Simulation summary

compound & symmetry & case & method & remark & result & measured \\
\hline
monoclinic TiTaWMo & Pm, monoclinic & - & EAM (force field) & - & Voigt–Reuss–Hill shear modulus 87.96 GPa; modulus of elasticity (Hill average) 230.1 GPa; Voigt-Reuss-Hill Poisson ratio ν$_{VRH}$ 0.308; speed of sound (longitudinal, polycrystalline) 5.018 km/s; S-wave velocity of the polycrystalline material 2.644 km/s; Debye temperature from elastic constants 343.8 K & - \\
orthorhombic Hf$_2$ZrVN$_4$ & Pmmm, orthorhombic & with the lattice vectors of Hf$_2$ZrTiN$_4$ & DFT-PBEsol & - & total magnetic moment per atom 0.1 μ_B/atom & - \\
tetragonal Au$_2$Pd$_2$SnSb & I4mm, tetragonal & - & DFT-r2SCAN & - & average DOS within approximately ±0.2 eV of the Fermi level 0.440 states/eV per atom & - \\
cubic CaLiZrIn & F$\bar{4}$3m, cubic & - & optB88-vdW & - & softest optical mode frequency at q = 0 (negative if unstable) 122.8 cm-1 & - \\
trigonal CdHg$_2$Se$_3$ & P3m1, trigonal & - & DFT-HSE06 & - & calculated E$_g$ (direct) 0.274 eV & - \\
NaCu2 & Fd-3m & - & HISS & - & average volume per atom 16 A^3/atom & - \\
trigonal BaLaZn$_2$Si$_2$ & P$\bar{3}$m1, trigonal & - & DFT-PBEsol & - & incompressibility 64 GPa & - \\
NaSrRhF6 & P312 & - & DFT-HSE06 & - & calculated energy gap 4.7 eV & - \\
hexagonal WN$_2$ & P$\bar{6}$m2, hexagonal & biaxial ε$_∥$ = -1.2%, (10$\bar{1}$0) plane & WC & - & elastic strain energy 7.807 meV per atom; mean in-plane stress (negative in compression) -11.01 GPa & - \\
Ti5S2Se6Te2 & P3m1 & - & r2SCAN+rVV10 & - & formation energy per atom -1.3 eV/atom & - \\
GeBiF5 & C2/c & - & SevenNet-0 (machine-learned potential) & - & average volume per atom 20 A^3/atom & - \\
tetragonal BaTaRuAs$_2$ & I$\bar{4}$m2, tetragonal & - & SevenNet-0 (machine-learned potential) & - & softest optical mode frequency at q = 0 (negative if unstable) -53.26 cm-1 & - \\
rhombohedral Au$_2$CuIn$_2$Sn & R3m, rhombohedral & - & DFT-r2SCAN & - & average DOS within approximately ±0.2 eV of the Fermi level 0.341 states/eV per atom & - \\
tetragonal ZrNi$_2$Si$_2$ & I4/mmm, tetragonal & biaxial ε$_∥$ = +2.4%, (001) plane & DFT-r2SCAN & - & strain perpendicular to the (001) plane -2.455 % & - \\
orthorhombic ordered HgSe$_{0.75}$Te$_{0.25}$ & Amm2, orthorhombic & - & Stillinger-Weber (force field) & - & average volume per atom 29 A^3/atom & - \\
L10 PtMn & - & biaxial ε$_∥$ = +1.5%, (110) plane & DFT-r2SCAN & - & lattice constant a 2.840 Å; cell length c 3.716 Å; volumetric mass density 13.86 g/cm³; avg. NN distance r$_{NN}$ 2.713 Å; min. Pt–1NN distance 2.713 Å; maximum distance from Pt to its first-shell neighbors 2.840 Å & unstrained PtMn (L1_0, P4/mmm): a = 2.83, c = 3.665 Å (primitive tetragonal cell) \\
hexagonal YPdP & P6$_3$/mmc, hexagonal & - & r2SCAN+rVV10 & - & calculated energy gap 0.0 eV & - \\
MnFePtAl & F-43m & - & DFT-HSE06 & - & formation energy per atom -0.4 eV/atom & - \\
triclinic Ag$_2$AlAsS$_4$ & P1, triclinic & biaxial ε$_∥$ = +1.6%, (001) plane & DFT (LDA) & - & calculated energy gap 1.1 eV & - \\
Cs3Li3Sb2 & R-3m & - & DFT-r2SCAN & - & softest optical mode frequency at q = 0 (negative if unstable) 31.02 cm-1 & - \\
rhombohedral Na$_2$TaBiO$_6$ & R3, rhombohedral & - & MACE-MPA-0 (machine-learned potential) & - & softest optical mode frequency at q = 0 (negative if unstable) 12.38 cm-1 & - \\
tetragonal YPt$_5$As & P4/mmm, tetragonal & - & LDA (VWN) & - & average DOS within approximately ±0.2 eV of the Fermi level 0.281 states/eV per atom & - \\
tetragonal La$_2$Mn$_2$O$_3$Te$_2$ & I4/mmm, tetragonal & biaxial ε$_∥$ = -1.6%, (100) plane & DFT-r2SCAN & without LO-TO splitting & highest optical phonon frequency at Γ 438 cm-1 & - \\
trigonal InGeCrF$_6$ & P3, trigonal & - & DFT-HSE06 & - & calculated energy gap 3.5 eV & - \\
rhombohedral ordered Ge$_{0.7}$Si$_{0.3}$ & R3m, rhombohedral & biaxial ε$_∥$ = +2.4%, (11$\bar{2}$0) plane & MACE-MPA-0 (machine-learned potential) & - & softest optical mode frequency at q = 0 (negative if unstable) 50.62 cm-1 & - \\
rhombohedral CsTlO$_2$ & R$\bar{3}$m, rhombohedral & biaxially strained by -2.25% in the (0001) plane, cell otherwise fixed & DFT-r2SCAN & - & ε(0) 15 & - \\
monoclinic P$_2$Se & P2$_1$/m, monoclinic & biaxial ε$_∥$ = +0.75%, (001) plane & DFT (LDA) & - & softest optical mode frequency at q = 0 (negative if unstable) 73.94 cm-1 & - \\
monoclinic LuYO$_4$ & Cm, monoclinic & - & OFR2 & - & CBM effective mass 5.02 m_0 & - \\
orthorhombic ordered AlP$_{0.6}$As$_{0.4}$ & Imm2, orthorhombic & - & WC & - & calculated E$_g$ (direct) 1.363 eV & - \\
monoclinic YLu$_2$F$_3$Br$_6$ & C2/m, monoclinic & [001] axis strained uniaxially by +0.5% & optB88-vdW & - & elastic strain energy 0.076 meV per atom; σ$_{uniaxial}$ (tensile > 0) 0.179 GPa & - \\
MgSnBr6 & R-3 & -1.5% biaxial strain in the (0001) plane & DFT-PBEsol & without LO-TO splitting & highest optical phonon frequency at Γ 228 cm-1 & - \\
tetragonal ordered BaScAs$_{0.25}$P$_{0.75}$ & I4mm, tetragonal & - & MACE-MPA-0 (machine-learned potential) & - & S-wave velocity of the polycrystalline material 1.528 km/s; Debye temperature from elastic constants 160.7 K & - \\